According to PBEsol on HSE06 geometries, substitutional N on the O site neighboring an Al vacancy in alpha-Al$_{2}$O$_{3}$ (charge -3, spin 1/2, about C1 symmetry, nucleus: Al with 1 N at 1.82 Å and 5 O at 1.89 to 2.01 Å, 1.82 Å from the atom with the most spin) (remark: the isotropic part lacks core polarization) has an isotropic ²⁷Al hyperfine coupling a of -37.1 MHz and an axial ²⁷Al hyperfine coupling b (A∥ = a + 2b) of -0.97 MHz.

At the ωB97M-V//ωB97X-D3(BJ) level, gaseous SbCl4 (name: antimony tetrachloride) shows a Cl 3p share of the orbital emptied by vertical ionization of 60 %, a Sb 5s share of the orbital emptied by vertical ionization of 24 %, a Sb 5p share of the orbital emptied by vertical ionization of 13 % and a root-mean-square radius of the orbital emptied by vertical ionization of 2.3 Å.

According to HSE06 on r2SCAN geometries, an O atom (bonded to 2 Ga and 1 Zn; 2.72 Å from the defect) at interstitial H (charge -1; as H on metal; nearest metals Ga at 1.6 Å, Ga at 2.9 Å, Ga at 3.1 Å, In at 3.2 Å and In at 3.2 Å) in amorphous In-Ga-Zn oxide (In:Ga:Zn = 1:4:1) (remark: such values missed their lab check; a learned potential made the glass; usually not the lowest form at this charge; includes a lasting rearrangement of the glass) has a quadrupole coupling C_Q of ¹⁷O of 4.56 MHz.

At the r²SCAN level, H on Si's site in diamond cubic Si in Fd-3m (charge +1, H relaxed off the site, like an interstitial beside a vacancy) (remark: rough, as an atom is too loosely held to be harmonic) shows a stretching force constant between H and Si (the nearest Si among the neighbors of H and of its starting site) of 16.5 eV/Å², a stretching force constant between H and Si (the 2nd to 4th nearest Si among the neighbors of H and of its starting site) of 0.2 eV/Å² and a stretching force constant between H and Si (the 5th to 7th nearest Si among the neighbors of H and of its starting site) of 0.5 eV/Å².

At the r2SCAN+rVV10 level, Pca2_1 Hf$_{0.5}$Zr$_{0.5}$O$_{2}$:(Y,Sc) with 6.25% Y and 6.25% Sc on the cation sublattice and 3.12% charge-compensating V_O on the O sublattice (stress-free, Hf$_{14}$Zr$_{14}$Y$_{2}$Sc$_{2}$O$_{62}$ SQS supercell, one configuration) (remark: the polar phase is strongly distorted) shows a mean static permittivity (at fixed strain) of 36.6, a static permittivity along the long axis a (at fixed strain) of 21.2, a static permittivity along b (at fixed strain) of 31.4 and a static permittivity along the polar axis c (at fixed strain) of 57.1.

At the ωB97M-V//r2SCAN+rVV10 level, the reaction C6H11O* + H2 → C6H12O + H* at a full inhibitor layer of 3-hexyne (bound by hexyne + H* → C6H11*; 2.5 per nm²) on amorphous HfO2 with 6.7 OH per nm² (1.19 nm² cell) (remark: r2SCAN+rVV10 missed its lab check on layers' densities and losses; one patch of a glass that a learned potential made; the reference surface relaxed to a lower form) shows a reaction energy (from the separated reactants to the adsorbed products) of 1.11 eV, a reaction energy (from the separated reactants to the separated products) of 2.22 eV and a desorption energy of the gaseous product of 1.11 eV.

According to GGA-PBEsol, Si at the coincidence interface of Cu(111) with bcc Ta(110) (1 solute per 0.78 nm², 14:10 surface unit cell match, twist angle 10.2°, Ta strain 3.1% and -2.7%) (remark: not checked against measurements; an idealized interface, with no sites tried inside the Ta) has a segregation energy from a substitutional site in bulk Cu (negative if bound) (most stable site) of -0.33 eV.

At the HSE06 on r2SCAN geometries level, an extra K atom in amorphous SiO2 with one OH group to six Si (charge +1, Fermi level at mid-gap, mean over cells' lowest sites) (remark: not checked against measurements; the glass is a bond-switching model) shows a solution energy (against a free K atom) of -3.65 eV.

According to r2SCAN+rVV10, Ta on Ge's site in α-GeSe in Pnma (remark: the spin is unsure) has a local moment on the Ta atom (charge 0, in its PAW sphere) of 1.43 μB, a local moment on the Ta atom (charge -1, in its PAW sphere) of 1.00 μB and a local moment on the Ta atom (charge -2, in its PAW sphere) of 0.47 μB.

According to DLPNO-CCSD(T)/CBS//B3LYP-D4 plus ωB97M-V/SMD solvation, the aqueous Si(OH)$_{3}$-CH$_{2}$SiH$_{3}$ + HF$_{2}$⁻ reaction (Si-C bond broken, SiC or SiCO cluster model) (2 further explicit waters, etchant at 1 mol/L, an alternative to the lowest path found, dissociative path) (remark: this method missed its lab check) has a Gibbs energy barrier at 25 °C (largest rise from the reactants or any minimum reached first) of 185.2 kJ/mol.

At the HSE06 (relaxed in HSE06) level, interstitial O in amorphous In-Ga-Zn-O with an In:Ga:Zn atomic ratio of 2:3:1 (Fermi energy at the conduction band edge, ½O$_{2}$ reference, site relaxing to an O–O peroxide dimer in the 0 charge state, with Ga at 1.94 Å and In at 2.12 Å on one end, Ga at 2.00 Å and In at 2.61 Å on the other) (remark: a learned potential made the glass; not checked against measurements, and a related check on crystals missed; one site in one model; includes a lasting rearrangement of the glass) shows a formation energy (charge -1) of -0.14 eV and a formation energy (charge -2) of -1.87 eV.

At the RPBE//rev-vdW-DF2 level, the reaction Al(CH$_{3}$)$_{3}$* + NiCl$_{2}$* → Al(CH$_{3}$)$_{3}$Cl* + NiCl* on the Al/Ni-terminated NiAl(110) surface (remark: this method puts whole depositions too far uphill) shows a reaction energy (each species adsorbed separately) of 0.14 eV.

At the RPBE level, pseudomorphic V/Cu(111) (remark: the same calculation in r2SCAN+rVV10 missed its lab check on wetting) shows an energy per atom to add monolayer 1 from the unstrained bulk metal (negative if it wets) of 0.83 eV, an energy per atom to add monolayer 2 from the unstrained bulk metal of -0.01 eV, an energy per atom to add monolayer 3 from the unstrained bulk metal of 0.13 eV, a change in surface energy from the first monolayer, against the bulk metal of 2.26 J/m², a binding energy per atom of the first monolayer against free atoms (positive if bound) of 4.01 eV and an energy per atom to bury the first monolayer under the substrate's top layer of -0.41 eV.

According to RPBE, H segregated at the Σ9 (221)[1$\bar{1}$0] symmetric tilt grain boundary in fcc Ir (solute coverage of one atom per 0.89 nm²) (remark: the same calculation in r2SCAN missed its lab check) has a segregation energy from an interstitial site in bulk Ir (negative if bound) (most stable site) of -0.78 eV.

According to ωB97M-V//ωB97X-D3(BJ), dissociative ionization of gas-phase BiH$_{2}$ by electron impact to give BiH⁺ + H + 2e⁻ (remark: not checked against measurements) has a thermochemical threshold energy at 0 K of 10.18 eV.

At the r2SCAN+rVV10 level, tetrakis(tert-butoxo)hafnium adsorbed on a full inhibitor layer of 3-hexyne (bound by hexyne → C6H9* + ½ H2; 3.4 per nm²), less one molecule per cell, on W (110), bare (1.48 nm² surface unit cell) shows a shortest distance from the molecule's H to an inhibitor's H of 2.14 Å, a height of the precursor's Hf above the undisturbed layer's top heavy atom of 2.6 Å and a net Bader charge of the adsorbed molecule of -0.02 e.